First-principles data

HfO2/SiO2 on Si0.75Ge0.25(001) strained to Si, O atom (bonded to 2 Si at 1.66 to 1.67 Å with an angle of 166°; 3.3 Å from the defect's centre; 2.8 Å into the amorphous SiO2 from the Si0.75Ge0.25/SiO2 interface at the channel's lower face) at a Si dangling bond (backed by two Ge and one Si) with Sb in place of the Si (charge 0; 0.2 Å into the Si0.75Ge0.25 from the Si0.75Ge0.25/SiO2 interface at the channel's lower face) in a stack | HSE06 ΔSCF (remark: atoms' shifts narrowly missed their lab check; one small model of the interface; the alloy is an ordered stand-in) | O 1s core-level shift (CLS) referenced to the mean binding energy within the a-SiO₂ on the channel's upper side in the absence of the defect: 0.37 eV
amorphous SiO2 on amorphous InGaZnO4 (model 2), O atom (bonded to 2 Ga at 1.91 Å and 1 Sn at 2.02 Å; bonded to the added Sn; 4.0 Å into the amorphous InGaZnO4 from the interface) at Sn on Ga's site with added F (charge 0; 5.0 Å into the amorphous InGaZnO4 from the interface) in a stack | r2SCAN ΔSCF on HSE06 geometries (remark: atoms' shifts narrowly missed their lab check; one small model of the interface) | O 1s binding energy shift relative to the average inside the defect-free amorphous InGaZnO₄: 0.54 eV
a-In–Ga–Zn–O with cation ratio In:Ga:Zn = 4:1:1, O atom (neighbours In at 2.06 Å (which has 5 O), Zn at 2.13 Å (5 O), In at 2.15 Å (6 O), In at 2.29 Å (7 O)), defect-free, quenched sample 7 | HSE06 ΔSCF on r2SCAN geometries (remark: not checked against measurements; a learned potential made the glass) | ΔEB(O 1s) with respect to the pristine-film O average: -0.28 eV
amorphous Ga-Zn oxide (Ga:Zn = 5:1), O atom (of a hydroxyl; neighbours Ga at 1.91 Å (which has 4 O), Ga at 1.94 Å (5 O); H at 0.970 Å; 0.97 Å from the defect) at interstitial H (charge +1; as a hydroxyl; nearest metals Ga at 2.4 Å, Ga at 2.5 Å, Ga at 2.9 Å, Ga at 3.0 Å and Ga at 3.0 Å) | r2SCAN ΔSCF (remark: a learned potential made the glass; without the cell's charged background, about 0.2 eV higher per unit of positive charge) | ΔEB(O 1s) with respect to the pristine-film O average: 1.72 eV
(101) surface of α-cristobalite SiO₂ with a single-silanol density of 4.9 nm⁻², O atom (in C7H9MgO3; bonded to 2 O) of the adsorbed product of the step O-Mg(EtCp)* + O3 → O-Mg(EtCpO3)* (earlier: Mg(EtCp)2 binds at O-H and loses EtCp as EtCpH), coverage 0.61 per nm² | r2SCAN ΔSCF on r2SCAN+rVV10 geometries (remark: not checked against measurements; the product may have lower forms; less sure, as electrons probably drifted into a level that the hole pulls down) | O 1s BE shift relative to gas-phase O₃, O bonded to 2 O: -8.39 eV | O 1s CLS, final-state (screening) term, relative to O bonded to 2 O in gaseous O₃: -2.49 eV
fully NH-covered TiN(111), with NH on the N sites that continue the bulk lattice, O atom (in CH3O3S, which has no bond to the surface; bonded to S; accepting an H bond from N; one of 3 alike) of reacted MeSO3H (split into CH3O3S (with no bond to the surface) and H (on N)), coverage 1.08 per nm² | RPBE ΔSCF on r2SCAN+rVV10 geometries (remark: not checked against measurements; an idealized termination; other products may be lower; the hole is probably overscreened in this small cell) | core-level O 1s binding-energy shift (relative to O bonded to S in gaseous MeSO3H, after adding the adsorbate-free surface's work function): -4.55 eV
monoclinic HfO₂(-111) hydroxylated to 2.3 bridged and 2.3 terminal OH groups/nm², O atom (in C3H8AlO2; bonded to H and Al) of the adsorbed product of the step O-AlMe(OiPr)* + H2O → O-Al(OH)(OiPr)* + CH4 (earlier: AlMe2(OiPr) monomer binds at O-H and loses Me as CH4), coverage 0.76 per nm² | r2SCAN ΔSCF on r2SCAN+rVV10 geometries (remark: not checked against measurements; the product may have lower forms) | O 1s chemical shift referenced to the oxygen atom bonded to 2 H in the free H₂O molecule: -2.94 eV | ΔBE_initial(O 1s) vs. O bonded to 2 H in H₂O(g): -0.77 eV | screening contribution to the O 1s binding energy shift with respect to O bound to 2 H atoms in gaseous H₂O: -2.17 eV
Ga-terminated GaSb(001)/Al₂O₃ heterostructure, O atom (bonded to 3 Al at 1.72 to 1.87 Å; 1.8 Å into the amorphous Al2O3 from the interface) in a stack | HSE06 ΔSCF (remark: atoms' shifts narrowly missed their lab check; one small model of the interface) | O 1s CLS vs. mean BE inside a-Al₂O₃: -0.35 eV
amorphous In-Zn-O with In:Zn = 2:1, O atom (neighbours In at 2.06 Å (which has 6 O), In at 2.09 Å (6 O), In at 2.12 Å (6 O); 3.69 Å from the defect) at an O vacancy holding one H (charge -1; as H on metal; the missing O was bonded to 2 In and 2 Zn; nearest metals Zn at 2.1 Å, Zn at 2.2 Å, In at 2.5 Å, In at 2.5 Å and In at 3.2 Å) | HSE06 ΔSCF on r2SCAN geometries (remark: not checked against measurements; a learned potential made the glass; the structure isn't a minimum in HSE06; it may ionize in a larger cell; metals trap two of the electrons, and in HSE06 such forms are almost never as stable as charge +1; includes a lasting rearrangement of the glass; without the cell's charged background, about 0.2 eV higher per unit of positive charge) | ΔEB(O 1s) with respect to the pristine-film O average: -0.30 eV
amorphous InGaZnO4 with 6.9 OH per nm², O atom (in a molecule with no bond to the surface; bonded to H and O; donating an H bond to O; one of 2 alike) of intact adsorbed H2O2, coverage 0.86 per nm² | r2SCAN ΔSCF on r2SCAN+rVV10 geometries (remark: not checked against measurements; one small patch, and a learned potential made the glass; the surface is metastable, as it has a lower form; less sure, as electrons probably drifted into a level that the hole pulls down) | O 1s BE shift (ref. O bound to H and O in H₂O₂ gas): -3.04 eV | core-hole screening contribution to the O 1s binding-energy shift relative to O bonded to H and O in gaseous H₂O₂: -2.53 eV
amorphous In-Zn-O with In:Zn = 5:1, O atom (neighbours In at 2.06 Å (which has 5 O), In at 2.10 Å (5 O), In at 2.15 Å (6 O)), defect-free, quenched sample 3 | HSE06 ΔSCF on r2SCAN geometries (remark: not checked against measurements; a learned potential made the glass) | ΔEB(O 1s) with respect to the pristine-film O average: -0.09 eV
a-In–Ga–Zn–O with cation ratio In:Ga:Zn = 2:3:1, O atom (of a hydroxyl; neighbours Ga at 1.88 Å (which has 4 O), In at 2.17 Å (5 O); H at 0.983 Å; 0.98 Å from the defect) at an O vacancy holding two H (charge +2; as one H on metal and a hydroxyl; the missing O was bonded to 1 In and 2 Ga; nearest metals Ga at 1.9 Å, In at 1.9 Å, Ga at 3.1 Å, Ga at 3.2 Å and Ga at 3.6 Å) | LAK ΔSCF on r2SCAN geometries (remark: a learned potential made the glass; includes a lasting rearrangement of the glass; without the cell's charged background, about 0.2 eV higher per unit of positive charge) | ΔEB(O 1s) with respect to the pristine-film O average: 1.61 eV
SiO₂/Si(110) stack, O atom (bonded to 2 Si at 1.62 to 1.68 Å with an angle of 140°; 2.7 Å from the defect's centre; 0.3 Å into the Si from the interface) at a Si vacancy (charge -2; 2.9 Å into the Si from the interface) in a stack | r2SCAN ΔSCF on HSE06 geometries (remark: atoms' shifts narrowly missed their lab check; one small model of the interface) | ΔEB(O 1s) relative to the same atom in the defect-free system: -0.66 eV
amorphous In-Ga-Zn oxide (In:Ga:Zn = 1:3:6), O atom (neighbours Ga at 1.83 Å (which has 4 O), Ga at 1.84 Å (4 O), Zn at 1.99 Å (4 O)), defect-free, quenched sample 7 | LAK ΔSCF on r2SCAN geometries (remark: not checked against measurements; a learned potential made the glass) | ΔEB(O 1s) with respect to the pristine-film O average: 0.14 eV
rutile TiO₂, Ga_Ti–Ga_Ti, charge -2, atom: O with 1 Ti at 1.85 Å and 2 Ga at 1.95 Å, 2.0 Å from the defect | HSE06 ΔSCF on r2SCAN geometries (remark: such values missed their lab check) | O 1s BE shift vs. pristine crystal: -0.07 eV
amorphous SiO2 between Mo(110) electrodes with 1.8 more O per nm², O atom (bonded to 2 Si at 1.65 Å with an angle of 123°; 2.9 Å from the defect's centre; 3.3 Å into the amorphous SiO2 from the electrode's outer plane) at C on O's site (1.4 Å outside the electrode's outer plane) in a stack | PBEsol ΔSCF on r2SCAN geometries (remark: atoms' shifts narrowly missed their lab check; one small model of the interface; the stack has a lower, rebuilt form; the shift's zero is unsure by a few tenths of an eV) | ΔEB(O 1s) relative to the mean EB 3 to 5.5 Å from the metal in amorphous SiO₂ without the defect: -0.75 eV | initial-state component of the O 1s CLS vs. the mean line in defect-free a-SiO₂ at 3–5.5 Å from the metal: 0.02 eV | screening part of the O 1s XPS chemical shift, measured from the mean line position 3–5.5 Å away from the metal in amorphous SiO₂ with the defect absent: -0.77 eV
cubic Sc₂O₃, Zr_Sc–Al_Sc, charge +1, on the Sc site with 6 O at 2.12 Å and the Sc site with 6 O at 2.08 to 2.16 Å, atom: O with 1 Al at 2.01 Å, 1 Zr at 2.08 Å and 2 Sc at 2.20 Å, 2.0 Å from the defect | HSE06 ΔSCF on r2SCAN geometries (remark: such values missed their lab check) | O 1s BE shift vs. pristine crystal: 0.56 eV
a-HfO₂ on monolayer MoS₂, O atom (bonded to 3 Hf at 1.97 to 2.07 Å; 2.5 Å from the defect's centre; 6.5 Å into the amorphous HfO2 from the other interface) at an O vacancy (charge 0; 5.1 Å into the amorphous HfO2 from the interface) in a stack | PBEsol ΔSCF on HSE06+D3(BJ) geometries (remark: atoms' shifts narrowly missed their lab check; one small model of the interface) | O 1s binding energy shift relative to the average inside the defect-free amorphous HfO₂: 0.16 eV | O 1s initial-state shift with respect to the average binding energy in the interior of the amorphous HfO₂ without the defect: 0.14 eV | O 1s binding energy shift arising from final-state effects, relative to the average line inside the amorphous HfO₂ in the absence of the defect: 0.02 eV
amorphous In-Ga-O with In:Ga = 2:1, O atom (neighbours Ga at 1.88 Å (which has 5 O), In at 2.07 Å (5 O), In at 2.22 Å (6 O); 3.53 Å from the defect) at an O vacancy (charge +2; the missing O was bonded to 2 In and 1 Ga; nearest metals Ga at 2.6 Å, In at 2.6 Å, In at 2.8 Å, In at 3.2 Å and In at 3.4 Å) | r2SCAN ΔSCF (remark: not checked against measurements; a learned potential made the glass; includes a lasting rearrangement of the glass; without the cell's charged background, about 0.2 eV higher per unit of positive charge) | ΔEB(O 1s) with respect to the pristine-film O average: -0.21 eV
amorphous In-Ga-Zn oxide (In:Ga:Zn = 2:1:1), O atom (neighbours In at 2.05 Å (which has 5 O), In at 2.09 Å (6 O), In at 2.19 Å (6 O); 2.94 Å from the defect) at an O vacancy (charge 0; the missing O was bonded to 1 In, 2 Ga and 1 Zn; nearest metals Ga at 1.6 Å, Ga at 1.6 Å, In at 2.2 Å, Zn at 2.4 Å and In at 3.7 Å) | HSE06 ΔSCF on r2SCAN geometries (remark: not checked against measurements; a learned potential made the glass) | ΔEB(O 1s) with respect to the pristine-film O average: -0.12 eV
gaseous trichlorooxovanadium (VOCl3), O atom (bonded to V), isolated molecule | all-electron r2SCAN ΔSCF on r2SCAN+rVV10 geometries (remark: its lab check passed, but lacked some of these elements) | O 1s chemical shift referenced to the oxygen atom bonded to 2 H in the free H₂O molecule: -1.40 eV
rhombohedral AlLaO₃ (R-3c, No. 167), vanadium on the Al site, charge +2, atom: O with 1 V at 1.87 Å, 1 Al at 1.98 Å and 4 La at 2.56 to 2.94 Å, 1.9 Å from the defect | HSE06 ΔSCF on r2SCAN geometries (remark: such values missed their lab check) | O 1s BE shift vs. pristine crystal: 0.72 eV
a-In–Ga–Zn–O with cation ratio In:Ga:Zn = 3:2:1, O atom (of a hydroxyl; neighbours Zn at 2.04 Å (which has 5 O), Zn at 2.15 Å (3 O), In at 2.51 Å (6 O); H at 0.993 Å; 0.99 Å from the defect) at interstitial H (charge -1; as a hydroxyl; nearest metals Zn at 2.2 Å, Zn at 2.4 Å, Zn at 2.5 Å, In at 3.0 Å and In at 3.1 Å) | LAK ΔSCF on r2SCAN geometries (remark: a learned potential made the glass; the structure isn't a minimum in HSE06; it may ionize in a larger cell; metals trap two of the electrons, and in HSE06 such forms are almost never as stable as charge +1; without the cell's charged background, about 0.2 eV higher per unit of positive charge) | ΔEB(O 1s) with respect to the pristine-film O average: 0.60 eV
Al₂O₃ on SiO₂ (both amorphous), O atom (bonded to 3 Al at 1.83 to 1.87 Å; 2.4 Å from the defect's centre; 4.7 Å into the amorphous Al2O3 from the interface) at an O vacancy (charge +2; 3.7 Å into the amorphous Al2O3 from the interface) in a stack | PBEsol ΔSCF on HSE06 geometries (remark: atoms' shifts narrowly missed their lab check; one small model of the interface; includes a wider rearrangement of the stack) | ΔEB(O 1s) relative to the same atom in the defect-free system: 0.98 eV | initial-state term of ΔEB(O 1s) relative to the same atom in the defect-free model: 1.01 eV | core-hole screening contribution to the O 1s shift with respect to the same atom in the absence of the defect: -0.03 eV
HfO₂/SiO₂/Si(001), O atom (bonded to 1 Si at 1.69 Å and 2 Hf at 2.08 to 2.31 Å; 2.5 Å from the defect's centre; 0.2 Å into the amorphous SiO2 from the SiO2/HfO2 interface nearest the channel's upper face) at an O vacancy (charge 0; 2.1 Å into the amorphous SiO2 from the SiO2/HfO2 interface nearest the channel's upper face) in a stack | r2SCAN ΔSCF on HSE06 geometries (remark: atoms' shifts narrowly missed their lab check; one small model of the interface) | ΔEB(O 1s) relative to the same atom in the defect-free system: -0.26 eV
Al₂O₃ on In₃GaZn₂O₈ (both amorphous), O atom (bonded to 1 H at 0.97 Å and 2 In at 2.10 to 2.15 Å; bonded to the added H; 1.1 Å into the amorphous In3GaZn2O8 from the interface) at an O vacancy with added 2 H (charge +4; 2.3 Å into the amorphous In3GaZn2O8 from the interface) in a stack | PBEsol ΔSCF on HSE06 geometries (remark: atoms' shifts narrowly missed their lab check; one small model of the interface; includes a wider rearrangement of the stack; an unsure alignment; the passivant doesn't stay bonded at the defect; the defect has rebonded away from its first site) | ΔEB(O 1s) relative to the same atom in the defect-free system: 2.57 eV | initial-state term of ΔEB(O 1s) relative to the same atom in the defect-free model: 2.20 eV | core-hole screening contribution to the O 1s shift with respect to the same atom in the absence of the defect: 0.37 eV
ZrO₂ on SiO₂ (both amorphous), O atom (bonded to 1 H at 0.97 Å and 3 Zr at 2.16 to 2.37 Å; bonded to the added H; 4.5 Å into the amorphous ZrO2 from the interface) at interstitial H (charge +1; 4.6 Å into the amorphous ZrO2 from the interface) in a stack | HSE06 ΔSCF (remark: atoms' shifts narrowly missed their lab check; one small model of the interface) | ΔEB(O 1s) relative to the same atom in the defect-free system: 2.43 eV
a-In–Ga–Zn–O with cation ratio In:Ga:Zn = 1:3:2, O atom (of those within 4 Å) whose 1s level changes most at an O vacancy holding one H (charge -1; with two electrons trapped on metals) | r2SCAN ΔSCF (remark: not checked against measurements; a learned potential made the glass; without the cell's charged background, about 0.2 eV higher per unit of positive charge; some sites may ionize in a larger cell; some sites aren't minima in HSE06; some sites include a lasting rearrangement of the glass; most sites are probably less stable than at charge +1) | mean shift in O 1s core-electron binding energy (ΔCEBE) across the 3 sites whose first coordination shell is 1 In, 1 Ga and 1 Zn, measured from the O average in the defect-free film: -0.58 eV
hydroxylated (-111) surface of monoclinic ZrO₂ with 4.5 bridging OH groups per nm², O atom (bonded to S, and to Zr of the surface) of intact adsorbed MeSO3H, coverage 0.75 per nm² | PBEsol ΔSCF on r2SCAN+rVV10 geometries (remark: not checked against measurements; at best metastable, as a reacted form is lower; a bond of the surface opens) | O 1s binding energy shift relative to O bonded to S in gas-phase methanesulfonic acid: -1.33 eV
amorphous Ga-Zn oxide (Ga:Zn = 1:1), O atom (neighbours Ga at 1.93 Å (which has 5 O), Ga at 1.95 Å (4 O), Zn at 2.01 Å (4 O), Zn at 2.22 Å (4 O); 2.64 Å from the defect) at an O vacancy (charge 0; the missing O was bonded to 1 Ga and 3 Zn; nearest metals Zn at 1.4 Å, Zn at 1.8 Å, Zn at 2.1 Å, Ga at 2.2 Å and Ga at 3.5 Å) | LAK ΔSCF on r2SCAN geometries (remark: not checked against measurements; a learned potential made the glass) | ΔEB(O 1s) with respect to the pristine-film O average: -0.02 eV
clean h-La₂O₃(0001) surface, O atom (bonded to H and C, and to La of the surface; donating an H bond to O) of intact adsorbed hexafluoroacetylacetone (enol), coverage 0.83 per nm² | r2SCAN ΔSCF on r2SCAN+rVV10 geometries (remark: not checked against measurements; a little less sure, as it converged slowly) | O 1s BE shift vs. O bound to H and C in Hhfac vapor: -3.10 eV | final-state (screening) part of the O 1s shift (relative to O bonded to H and C in gaseous Hhfac): -1.16 eV
amorphous In-Ga-O with In:Ga = 1:2, O atom (neighbours Ga at 1.83 Å (which has 4 O), Ga at 1.85 Å (4 O), In at 2.09 Å (6 O); 3.5 Å from the defect) at an O vacancy (charge +2; the missing O was bonded to 1 In and 2 Ga; nearest metals In at 2.4 Å, Ga at 2.5 Å, Ga at 2.6 Å, Ga at 2.8 Å and Ga at 3.2 Å) | LAK ΔSCF on r2SCAN geometries (remark: not checked against measurements; a learned potential made the glass; includes a lasting rearrangement of the glass; without the cell's charged background, about 0.2 eV higher per unit of positive charge) | ΔEB(O 1s) with respect to the pristine-film O average: 0.06 eV